First-principles data

We ran r²SCAN on TiCrPt6 [#194] and found that its calculated density is 17.62 g/cm³, its energy relative to the most stable decomposition products is 27 meV atom⁻¹, its cohesive energy is 5.90 eV/atom and its N(EF) is 1.00 per eV per atom. We ran r²SCAN on Y3Si [#62] and found that its calculated density is 4.36 g/cm³, its cohesive energy is 4.76 eV/atom and its N(EF) is 0.405 per eV per atom. In experiments on Ni3Bi2S2 (parkerite, Pmc21), the density is 8.4 g/cm³. When parkerite (Ni3Bi2S2) is calculated with r²SCAN, the calculated density is 8.48 g/cm³, the energy relative to the most stable decomposition products is -10 meV atom⁻¹, the cohesive energy is 3.81 eV/atom and the N(EF) is 0.29 per eV per atom. When L12 ZrIr3 [#221] is calculated with r²SCAN, the calculated density is 17.92 g/cm³, the energy relative to the most stable decomposition products is -129 meV atom⁻¹, the cohesive energy is 7.57 eV/atom and the N(EF) is 0.63 per eV per atom. We ran r²SCAN on NaMg4 [#57] and found that its calculated density is 1.56 g/cm³, its energy relative to the most stable decomposition products is 10 meV atom⁻¹, its cohesive energy is 1.57 eV/atom and its N(EF) is 0.38 per eV per atom. When Zr2WSe7 [P21/m] is calculated with r²SCAN+rVV10, the calculated density is 6.34 g/cm³ and the cohesive energy is 5.00 eV/atom. We ran r²SCAN on TiInC [#156] and found that its calculated density is 6.57 g/cm³, its energy relative to the most stable decomposition products is 380 meV atom⁻¹, its cohesive energy is 5.17 eV/atom and its N(EF) is 0.54 per eV per atom. When YMn2Co [#13] is calculated with r²SCAN, the calculated density is 6.33 g/cm³, the energy relative to the most stable decomposition products is 95 meV atom⁻¹, the cohesive energy is 3.90 eV/atom and the N(EF) is 0.73 per eV per atom. When Mn2Rh2S5 [#156] is calculated with r²SCAN+rVV10, the calculated density is 5.03 g/cm³, the energy relative to the most stable decomposition products is 39 meV atom⁻¹ and the cohesive energy is 4.58 eV/atom. When CuC5 [#65] is calculated with r²SCAN+rVV10, the calculated density is 2.57 g/cm³, the energy relative to the most stable decomposition products is 295 meV atom⁻¹, the cohesive energy is 6.82 eV/atom and the N(EF) is 0.10 per eV per atom. We ran r²SCAN on BaMgPb [P4/nmm] and found that its calculated density is 5.99 g/cm³, its energy relative to the most stable decomposition products is -88 meV atom⁻¹, its cohesive energy is 2.83 eV/atom and its N(EF) is 0.08 per eV per atom. We ran r²SCAN on SrPb(SeO4)2 [I-4] and found that its calculated density is 5.68 g/cm³, its energy relative to the most stable decomposition products is 10 meV atom⁻¹ and its cohesive energy is 4.14 eV/atom. We ran HSE06 on BaLa2Ge5 [#43] and found that its calculated density is 6.08 g/cm³ and its energy relative to the most stable decomposition products is 52 meV atom⁻¹. When Mg2AlNbO6 [Pna21] is calculated with r²SCAN, the calculated density is 4.12 g/cm³, the energy relative to the most stable decomposition products is 31 meV atom⁻¹ and the cohesive energy is 6.11 eV/atom. We ran r²SCAN on Ho4Ga2AlSi2 [Cmcm] and found that its calculated density is 7.51 g/cm³, its energy relative to the most stable decomposition products is 37 meV atom⁻¹ and its N(EF) is 0.45 per eV per atom. We ran r²SCAN on BaHfAl [#129] and found that its calculated density is 5.96 g/cm³, its energy relative to the most stable decomposition products is 294 meV atom⁻¹, its cohesive energy is 4.02 eV/atom and its N(EF) is 0.63 per eV per atom. We ran r²SCAN+U on Nb2VO5 [#12] and found that its calculated density is 5.55 g/cm³ and its energy relative to the most stable decomposition products is 83 meV atom⁻¹. We ran r²SCAN+rVV10 on CoPt2Te4 [#12] (spin-unpolarized) and found that its calculated density is 10.09 g/cm³, its cohesive energy is 4.10 eV/atom and its N(EF) is 0.445 per eV per atom. When Ta2CO7 [#2] is calculated with r²SCAN+rVV10, the calculated density is 6.47 g/cm³, the energy relative to the most stable decomposition products is 31 meV atom⁻¹ and the cohesive energy is 7.01 eV/atom. When Li2Ti2VN5 [#8] is calculated with r²SCAN, the calculated density is 4.14 g/cm³, the energy relative to the most stable decomposition products is 40 meV atom⁻¹ and the cohesive energy is 5.45 eV/atom. We ran r²SCAN on IrCu2Ag [#123] and found that its calculated density is 12.97 g/cm³, its energy relative to the most stable decomposition products is 169 meV atom⁻¹, its cohesive energy is 4.28 eV/atom and its N(EF) is 0.71 per eV per atom. We ran PBEsol on YTaVFe3 [R3m] and found that its calculated density is 9.57 g/cm³, its energy relative to the most stable decomposition products is 125 meV atom⁻¹ and its N(EF) is 0.79 per eV per atom. We ran r²SCAN+U on NiZr2O5 [#14] and found that its calculated density is 6.00 g/cm³. In the lab, InTe (I4/mcm) shows a density of 6.29 g/cm³ (298 K). When tetragonal InTe [#140] is calculated with r²SCAN+rVV10, the calculated density is 6.28 g/cm³, the energy relative to the most stable decomposition products is 67 meV atom⁻¹, the cohesive energy is 2.95 eV/atom and the N(EF) is 0.02 per eV per atom. We ran r²SCAN on CaGe2Bi2 [#11] and found that its calculated density is 7.00 g/cm³, its energy relative to the most stable decomposition products is 50 meV atom⁻¹, its cohesive energy is 3.21 eV/atom and its N(EF) is 0.14 per eV per atom. We ran r²SCAN on TiMnRu2 [#225] and found that its calculated density is 9.06 g/cm³, its cohesive energy is 5.58 eV/atom and its N(EF) is 0.698 per eV per atom. When ScFeAsTe [#156] is calculated with r²SCAN, the calculated density is 5.44 g/cm³, the energy relative to the most stable decomposition products is 155 meV atom⁻¹, the cohesive energy is 4.21 eV/atom and the N(EF) is 0.16 per eV per atom. When Sn3SbAs [P63/mmc] is calculated with r²SCAN+rVV10, the calculated density is 6.45 g/cm³, the energy relative to the most stable decomposition products is 271 meV atom⁻¹, the cohesive energy is 3.03 eV/atom and the N(EF) is 0.35 per eV per atom. When Sc2Ge2Te5 [#12] is calculated with r²SCAN+rVV10, the calculated density is 5.60 g/cm³, the energy relative to the most stable decomposition products is 52 meV atom⁻¹ and the cohesive energy is 4.01 eV/atom. We ran r²SCAN on Ca4SnO5 [#14] and found that its calculated density is 3.84 g/cm³, its energy relative to the most stable decomposition products is 61 meV atom⁻¹ and its cohesive energy is 5.41 eV/atom. We ran r²SCAN on Ba3Sn3N4 [#1] and found that its calculated density is 5.37 g/cm³, its energy relative to the most stable decomposition products is 40 meV atom⁻¹, its cohesive energy is 4.09 eV/atom and its N(EF) is 0.21 per eV per atom. When Sr2Ca2Cu2Fe2O9 [#123] is calculated with r²SCAN+U, the calculated density is 5.05 g/cm³ and the energy relative to the most stable decomposition products is 18 meV atom⁻¹.